According to r²SCAN on HSE06 geometries, Cu on Y's site in cubic Y2O3 [Ia-3] (charge 0, spin 1, on the Y site with 6 O at a mean 2.28 Å, about S6 symmetry) has a N↑ − N↓ summed over all Cu atoms of 0.93 electrons, a N↑ − N↓ summed over all O atoms of 1.06 electrons and a N↑ − N↓ summed over all Y atoms of 0.01 electrons.